Ba2ZnTeO6 in R-3m, rhombohedral / r2SCAN+rVV10 / volume: 13.9 Å³ per atom
Sb4B3N3 in P321, trigonal / HSE06 / computed band gap: 0.08 eV
AsSeBr in P2_1/c, monoclinic / r2SCAN+rVV10 / volume: 29.4 Å³ per atom
BaMg3CdTe5 in P2_13, cubic / r2SCAN+rVV10 / formation energy: -1.09 eV per atom
CuZnS2 in I-42d, tetragonal / r²SCAN / shear modulus: 21 GPa / Young's modulus: 57 GPa
BaPd4Ge12 in Im-3, cubic / PBEsol / formation energy: -0.31 eV per atom
K2LiGdH6 in Fm-3m / an estimate of Ce³⁺'s light (r2SCAN+U ΔSCF and a learned potential's force constants, scaled to measurement) (remark: in a strongly distorted host) / estimated energy of Ce³⁺'s 5d-4f emission: 1.85 eV
ZnHfTe in P4/nmm / r2SCAN+rVV10 / density: 9.72 g/cm³ / energy above competing phases: 273 meV/atom / cohesive energy: 3.99 eV/atom / states at Fermi level: 0.80 per eV per atom
Pt6ZnAl in P4/mmm, tetragonal, (113) face / r²SCAN / surface energy: 1.80 J/m²
GaAsO4 in Pnma / r2SCAN+rVV10 / shear modulus: 61 GPa / Young's modulus: 154 GPa
Sr3GaO in Imma, orthorhombic / r²SCAN / volume: 26.8 Å³ per atom
La3BiS3 in P2_13, cubic / an optimally tuned hybrid (PBE-based, with a spin-orbit correction) / computed excess of the least direct gap over the band gap, by the optimally tuned hybrid: 0.01 eV
Ag2SnTe3 in Imm2, orthorhombic / r2SCAN+rVV10 / density: 6.03 g/cm³ / energy above competing phases: 41 meV/atom / cohesive energy: 3.00 eV/atom / states at Fermi level: 0.09 per eV per atom
AgBi8Sc7(BO3)16 in P-1, triclinic / r2SCANh / formation energy: -2.51 eV per atom
Ba2PtH2 in Pnma, no spin / r²SCAN / volume: 24.4 Å³ per atom
Ba3NSe in Cmcm, orthorhombic / r²SCAN / density: 4.81 g/cm³ / cohesive energy: 3.84 eV/atom / states at Fermi level: 0.219 per eV per atom
Ba2Cd2As2S in R-3m / r2SCAN+rVV10 / formation energy: -1.27 eV per atom
MgScInS4 in P4122, (110) surface / r2SCAN+rVV10 (remark: may be polar) / surface energy: 0.87 J/m²
Gd7Cu16AuO32 in P1, triclinic / r2SCAN+U / density: 7.54 g/cm³ / energy above competing phases: 36 meV/atom
Al3O3(PO4) in R3m, (01-11) surface / r²SCAN (remark: may be polar) / surface energy: 1.89 J/m²
Hf2ZrN2 in R-3m, rhombohedral, neutral missing nitrogen atom / r²SCAN / change of the net moment by a vacancy: 0.00 μB
Ti5Pt2B8 in Immm, orthorhombic / r²SCAN / volume: 9.9 Å³ per atom
MnGa15As15Se in Cm, monoclinic / r²SCAN / shear modulus: 43 GPa / Young's modulus: 106 GPa
LiTa6Nb12C15S6 in P-31m / r²SCAN / magnetic moment: 0.00 μB per atom
Cr5Si2B6 in Amm2, orthorhombic / r²SCAN / density: 5.33 g/cm³ / energy above competing phases: 58 meV/atom / cohesive energy: 5.21 eV/atom / states at Fermi level: 0.43 per eV per atom
ordered Mg0.25Zn0.75Te in I-42m, tetragonal, (001) face / r²SCAN / surface energy: 0.41 J/m²
ordered CoSn0.0625Si0.9375 in R3, rhombohedral / r²SCAN / density: 7.10 g/cm³ / energy above competing phases: 52 meV/atom / cohesive energy: 5.05 eV/atom / states at Fermi level: 0.17 per eV per atom
RaSi2S5 in Fd-3m, cubic / r²SCAN / formation energy: -1.27 eV per atom
BaSrZrO4 in P-42_1m, tetragonal / HSE06 / computed least direct gap: 4.87 eV / computed band gap with spin-orbit coupling: 4.80 eV
Sr9Ti4O17 in I4/mmm, tetragonal / HSE06 / computed band gap: 3.47 eV
YFe11Si in P4/nmm, tetragonal / r²SCAN / magnetic moment: 2.21 μB per atom
NdCo4B4 in P4_2/n, tetragonal, (100) face / RPBE / adsorption energy of C by RPBE: 1.86 eV